DFT results

Compound; Symmetry; Method; Remark; Energy of formation [eV/atom]; lab value
hexagonal aluminum diboride; P6/mmm, No. 191; r2SCAN; -; -0.05; formation enthalpy = -67 kJ/mol (hexagonal)
Al2TaRu3; P4/mmm; PET-OMat-S (machine-learned potential); -; -0.66; -
hexagonal ordered Cd₀.₅Zn₀.₅S; P6₃mc, No. 186; rev-vdW-DF2; doubtful: it includes the strain energy of another functional's geometry; -0.80; -
hexagonal CaIn₂; P6₃/mmc, No. 194; r2SCAN; -; -0.60; -
orthorhombic Ti₂NbTaN₄; Cmmm, No. 65; PET-MAD-S 1.6 (machine-learned potential); -; -1.55; -
NaCl-type mercury sulfide; -; PET-OMAD-S (machine-learned potential); -; -0.08; HgS (α (cinnabar), P3121): formation enthalpy = -58.2 kJ/mol, or -0.302 eV/atom (298 K)
trigonal GaB₂P₃; P3m1, No. 156; PBEsol; -; -0.20; -
rhombohedral Li₅Zn₂; R3̄m, No. 166; LDA; -; -0.11; -
TiAl; Pnma; SevenNet-0 (machine-learned potential); -; -0.38; TiAl (P4/mmm): formation enthalpy = -75 kJ/mol, or -0.389 eV/atom (298 K)
TiWN2; P-6m2; PBEsol; -; -1.20; -
hexagonal Mo₂SiP; P6̄m2, No. 187; r2SCAN; -; -0.51; -
tetragonal BaSi₄; I4/mmm, No. 139; MACE-MPA-0 (machine-learned potential); -; -0.11; -